Computed values

InBNSb in P3m1, No. 156, on the lattice of InBNAs / AM05 / theoretical band gap E_g: 0.00 eV
MgCaCl4 in P2/m, No. 10 / PBE+D3(BJ) / lowest zone-centre optic mode frequency (negative when imaginary): 74.54 1/cm / direction-averaged optical dielectric constant: 2.850 / directionally averaged long-wavelength refractive index: 1.688
BaZn2F6 in P-3m1, No. 164 / PET-MAD-S 1.6+D3(BJ) (machine-learned potential) / lowest zone-centre optic mode frequency (negative when imaginary): -141.0 1/cm
Pt2Cu3 in P63/mmc / DFT-PBE (remark: without LO-TO splitting) / highest phonon wavenumber at q = 0 (without LO–TO splitting): 207 1/cm
Na2CaSnO4 in C2/m, +1.6% biaxial strain in the (010) plane / HSE06@PBE / theoretical direct band gap: 3.630 eV
ordered W0.5Mo0.5N in Cc, No. 9, +0.5% biaxial strain in the (010) plane / DFT-r2SCAN / density of states within about 0.4 eV of the Fermi energy: 0.318 states/eV per atom / elastic strain energy: 1.065 meV/atom / average in-plane stress (tensile positive): 3.539 GPa
Ga6P5As in P3m1, No. 156, +6.75% shear strain between [0001] and [1-100] / PET-MAD-S 1.6 (machine-learned potential) / elastic strain energy: 12.06 meV/atom / shearing stress: 2.772 GPa
GeBi2Te4, sheet, -1% uniaxial strain in its plane, at right angles to a shortest lattice vector / DFT-PBE / mean nearest-neighbour distance: 3.032 angstrom / thickness between the outermost atoms: 11.39 angstrom / minimum first-shell distance around Ge: 2.845 angstrom / longest Ge–neighbour distance in the first coordination sphere: 2.861 angstrom / in-plane transverse strain: 0.278 %
CsCl-type TiRu, -0.8% biaxial strain in the (110) plane / DFT-PBEsol / theoretical band gap E_g: 0.00 eV; vs experimental value: unstrained TiRu (B2, Pm-3m): band gap = 0 eV (a metal, no gap)
Pt2Si in I4/mmm, No. 139 / PET-MAD-S 1.6 (machine-learned potential) (remark: doubtful) / lowest zone-centre optic mode frequency (negative when imaginary): 155.4 1/cm
Sb2Pb2O7 in Fd-3m / r2SCAN+rVV10 (remark: doubtful: it includes the strain energy of another functional's geometry) / formation energy: -1.57 eV atom⁻¹
ordered KCl0.5Br0.5 in R-3m, No. 166, +3% uniaxial strain along [11-20], other dimensions held / DFT-PBE / theoretical direct band gap: 4.411 eV